At the DFT-r2SCAN level, orthorhombic HfMo2O8 shows a shear modulus of 28 GPa and a Young's modulus of 72 GPa.

At the DFT-r2SCAN level, trigonal PdPt2Cu3Ag12Au18 (P-3m1) shows a shear modulus of 31 GPa and a Young's modulus of 87 GPa.

At the r2SCAN+rVV10 level, tetragonal lithium zinc indium sulfide (LiZn2InS4) (I-4) shows a shear modulus of 26 GPa and a Young's modulus of 68 GPa.

According to r2SCAN+rVV10, rhombohedral Sn2SbTe (R-3m) has a shear modulus of 10 GPa and a Young's modulus of 28 GPa.